Calculated properties

Task: estimate the HSE result for BeO9Si4 (Cc, no. 9).
Answer: n-type Fermi surface complexity factor Nv*K* from HSE06 1, HSE06 electron effective mass along the lightest direction 0.54 m₀, HSE06 conduction-band effective mass in the heavy-mass direction 0.56 m₀, minimum vertical separation between the two lowest conduction bands near the CBM (HSE06) 1.58 eV, assured HSE06 conduction-band complexity factor 1 and assured m*_DOS,e (HSE06) 0.54 m₀

Task: estimate the HSE result for Ba2HfSnO6 (Fm-3m).
Answer: n-type Fermi surface complexity factor Nv*K* from HSE06 1, HSE06 electron effective mass along the lightest direction 0.37 m₀, HSE06 conduction-band effective mass in the heavy-mass direction 0.37 m₀, minimum vertical separation between the two lowest conduction bands near the CBM (HSE06) 0.50 eV, assured HSE06 conduction-band complexity factor 1 and assured m*_DOS,e (HSE06) 0.36 m₀